[r2SCAN+rVV10] MgHF3 (P21/m): ΔE_hull = 54 meV per atom, energy of cohesion = 4.30 eV/atom, crystal density = 2.72 g/cm³
[r2SCAN + spin-orbit coupling] La3TaO7 (P-1): valence-band spin splitting Δ_v = 0.00 meV, valence-band spin-splitting constant = 0.00 eV Å, magnitude of the conduction-band spin splitting = 0.00 meV, conduction band spin splitting parameter α_c = 0.00 eV Å
[r²SCAN] MnCoRuAl (F-43m): interband contribution to ε_2 at 3 eV = 25, interband contribution to ε_2 at 5 eV = 6.8
[r²SCAN] Pt5Cu2Ge (Pbam): mean interband ε″ (800–2500 nm) = 56